Calculated properties

Crystal & Case & Method & Remark & Result \\
\hline
bare Ir(111) & surface Ir atom (bonded to 9 Ir, and to N of the adsorbate; 0.1 Å above the adsorbate-free surface's top heavy atom) beside intact adsorbed N2O, coverage 0.98 per nm² & r²SCAN on r²SCAN+rVV10 geometries & at best metastable, as a reacted form is lower & atoms-in-molecules (AIM) charge on Ir in the ground state 0.18 e; Bader charge of Ir with the core hole (hole charge included) 0.01 e \\
single Ir atom on free-standing monolayer 1H-MoS$_{2}$ with one S of the top layer substituted by O & landing site for approach from below & r²SCAN+rVV10 & - & QTAIM charge of Ir 0.19 e; μ_Ir (Hirshfeld) 0.55 μB; spin moment of the whole cell (N↑ − N↓) 1 μB; minimum Ir–S separation 2.22 Å; minimum Ir–Mo separation 2.67 Å \\
Ir adatom on suspended graphene with a double vacancy in which 4 of the edge carbons are substituted by N & as adsorbed & r²SCAN+rVV10 & - & QTAIM charge of Ir 0.97 e; minimum Ir–N separation 1.94 Å \\